First-principles data

Task: estimate the r2SCAN with HSE06 band edges result for a vacancy on the Y sublattice (V_Y) in AlY3O6 (space group #36) (8b (0.19 0.39 0.04), allowed μi giving the lowest defect E_form).
Answer: defect formation energy of the +3 charge state for EF at the valence band edge 3.89 eV, defect formation energy of the +2 charge state for EF at the valence band edge 3.74 eV, defect formation energy of the +1 charge state for EF at the valence band edge 4.24 eV, defect formation energy of the 0 charge state for EF at the valence band edge 5.34 eV, defect formation energy of the -1 charge state for EF at the valence band edge 6.80 eV and defect formation energy of the -2 charge state for EF at the valence band edge 8.69 eV